Simulation summary

Q: What does PET-OMat-S (machine-learned potential) give for In3GaAlSb5 [P1] (Cm order with 42% unlike pairs)?
A: The E − E(Cm order, 37% unlike pairs) is -1.236 meV atom⁻¹.